Crystal; Space group; Functional; Bulk modulus [GPa]
MnFe2Pd3; P4/mmm; PET-OMat-S (machine-learned potential); 123